Simulation summary

According to HISS, N on C's site next to a vacancy of C in 4H-SiC [P63mc] (on the hexagonal site of C and the quasi-cubic site of C, net spin 0 μB at charge +1 and 1 μB at charge 0, in a metastable form at charge +1) (remark: from an extrapolated curve; such barriers missed their lab check, and real ones can be far lower) has a classical electron capture barrier at charge +1 from the configuration coordinate diagram of 0.55 eV.
At the HISS level, the H_i-Y_Hf associate in baddeleyite-type hafnium oxide (net magnetization 1 μB (q = -1), 0 μB (q = -2), metastable geometry for q = -1) (remark: one charge is never the lowest (negative U); the pair isn't bound at some charges; the host also self-traps holes; such barriers missed their lab check, and real ones can be far lower) shows a classical barrier to hole trapping by the defect in charge state -2, from configuration-coordinate curves of 0.65 eV and a ΔE_b for h⁺ capture (Marcus), initial charge state -2 of 0.24 eV.
At the DFT (r2SCAN) level, Cd_Zr in monoclinic zirconia [P21/c, no. 14] (net spin moment: 1 μB for charge +1, 0 μB for charge 0) (remark: the same atoms are lower as another defect; the host also self-traps holes; from an extrapolated curve; such barriers missed their lab check, and real ones can be far lower) shows a classical barrier to hole trapping by the defect in charge state 0, from configuration-coordinate curves of 0.14 eV and a ΔE_b for h⁺ capture (Marcus), initial charge state 0 of 0.16 eV.
According to DFT (r2SCAN), Fe_Y in cubic yttrium oxide [Ia-3, no. 206] (6-fold O-coordinated Y site, mean distance 2.28 Å, total magnetic moment 5 μB for q = 0 and 4 μB for q = -1) (remark: the host also self-traps holes; such barriers missed their lab check, and real ones can be far lower) has a classical barrier to hole trapping by the defect in charge state -1, from configuration-coordinate curves of 0.87 eV and a ΔE_b for h⁺ capture (Marcus), initial charge state -1 of 0.81 eV.
According to DD-r2SCAN, the H_i-In_Ga associate in hexagonal gallium nitride (net magnetization 1 μB (q = 0), 0 μB (q = -1), metastable geometry for q = 0) (remark: one charge is never the lowest (negative U); the pair isn't bound at some charges; such barriers missed their lab check, and real ones can be far lower) has a classical electron capture barrier at charge 0 from the configuration coordinate diagram of 0.06 eV, a non-radiative electron-capture barrier by Marcus theory, starting from charge state 0 of 0.11 eV, a classical barrier to hole trapping by the defect in charge state -1, from configuration-coordinate curves of 1.15 eV and a ΔE_b for h⁺ capture (Marcus), initial charge state -1 of 0.41 eV.
At the DFT (r2SCAN) level, the C_i-Pt_Si associate in diamond cubic silicon [Fd-3m, no. 227] (net magnetization 0 μB (q = 0), 1 μB (q = -1), metastable geometry for q = -1) (remark: the same atoms are lower as another defect; the spin is unsure; such barriers missed their lab check, and real ones can be far lower) shows a classical electron capture barrier at charge 0 from the configuration coordinate diagram of 0.22 eV, a non-radiative electron-capture barrier by Marcus theory, starting from charge state 0 of 0.25 eV and a ΔE_b for h⁺ capture (Marcus), initial charge state -1 of 1.09 eV.
At the hybrid DFT (HSE06) level, N on C's site next to a vacancy of C in C [Fd-3m] (net spin 0 μB at charge +1 and 1 μB at charge 0) (remark: may be a broken-symmetry spin state; such barriers missed their lab check, and real ones can be far lower) shows a classical barrier to hole trapping by the defect in charge state 0, from configuration-coordinate curves of 1.44 eV and a ΔE_b for h⁺ capture (Marcus), initial charge state 0 of 1.14 eV.
At the HISS level, Os_Ge in rutile germanium dioxide (net spin moment: 2 μB for charge 0, 1 μB for charge -1) (remark: such barriers missed their lab check, and real ones can be far lower) shows a classical electron capture barrier at charge 0 from the configuration coordinate diagram of 0.00 eV and a non-radiative electron-capture barrier by Marcus theory, starting from charge state 0 of 0.00 eV.
According to hybrid DFT (HSE06), a vacancy of In next to a vacancy of O in bixbyite In2O3 [Ia-3] (on the In site with 6 O neighbours at a mean 2.19 Å, net spin 1 μB at charge +2 and 0 μB at charge +1) (remark: one charge is never the lowest (negative U); a lower electronic state was found; the host also self-traps holes; from an extrapolated curve; such barriers missed their lab check, and real ones can be far lower) has a classical barrier to hole trapping by the defect in charge state +1, from configuration-coordinate curves of 0.01 eV.
At the hybrid DFT (HSE06) level, Cl_N in wurtzite aluminum nitride (net spin moment: 0 μB for charge +2, 1 μB for charge +1) (remark: from an extrapolated curve; such barriers missed their lab check, and real ones can be far lower) shows a classical electron capture barrier at charge +2 from the configuration coordinate diagram of 0.01 eV, a non-radiative electron-capture barrier by Marcus theory, starting from charge state +2 of 0.02 eV and a ΔE_b for h⁺ capture (Marcus), initial charge state +1 of 2.42 eV.
According to hybrid DFT (HSE06), the V_Ga-Zn_Ga associate in InGaZnO4 (IGZO) [P2/m, no. 10] (ordered cation arrangement, net magnetization 4 μB (q = +2), 3 μB (q = +1)) (remark: the same atoms are lower as another defect; from an extrapolated curve; such barriers missed their lab check, and real ones can be far lower) has a classical electron capture barrier at charge +2 from the configuration coordinate diagram of 1.26 eV, a non-radiative electron-capture barrier by Marcus theory, starting from charge state +2 of 1.49 eV and a ΔE_b for h⁺ capture (Marcus), initial charge state +1 of 0.12 eV.
At the HISS level, N_O in anatase titanium dioxide (net magnetization 1 μB (q = +2), 0 μB (q = +1), metastable geometry for q = +2) (remark: one charge is never the lowest (negative U); the host also self-traps holes; such barriers missed their lab check, and real ones can be far lower) shows a classical barrier to hole trapping by the defect in charge state +1, from configuration-coordinate curves of 0.48 eV and a ΔE_b for h⁺ capture (Marcus), initial charge state +1 of 0.46 eV.